crystal  space group  case  theory  remark  surface energy per unit area [J m-2]
Y2Se2Te  Immm  (100) surface, 8.4 Å film  WC  doubtful: it includes the strain energy of another functional's geometry  0.80
Sc5As4Se  Immm  (010) surface, 5.4 Å film  rev-vdW-DF2  doubtful: it includes the strain energy of another functional's geometry  0.84
KBiSSe  #160  (11-20) surface, 8.3 Å film  r2SCAN+rVV10  -  0.43
CaAg2GeSi  #107  (100) surface, 4.3 Å film  PBEsol  -  1.06
Ga5P2AsSb2  #44  (100) surface, 8.1 Å film  r²SCAN  -  0.64
MgZrCo  #63  (110) surface, 12.4 Å film  MACE-MPA-0 (machine-learned potential)  -  1.53
Hf4C3  #166  (10-11) surface, 11.3 Å film  r²SCAN  -  3.42
Nb2WCrC2  #99  (110) surface, 6.7 Å film  PET-OMat-S (machine-learned potential)  -  1.97
Mg5In  #155  (10-10) surface, 9.5 Å film  PBEsol  -  0.75
Mg2Sn5  #127  (100) surface, 15.6 Å film  r²SCAN  doubtful: it includes the strain energy of another functional's geometry  0.46
Bi3AsS3  #11  (010) surface, 8.2 Å film  HISS  doubtful: it includes the strain energy of another functional's geometry  0.24
RbHg2InTe4  #23  (010) surface, 4.4 Å film  r²SCAN  -  0.12